First-principles data

Formula & Case & Functional & Energy difference ΔE with respect to the R3m phase [meV per atom] \\
\hline
wurtzite carborundum & wurtzite input cell & PET-OMAD-S (machine-learned potential) & 3.95 \\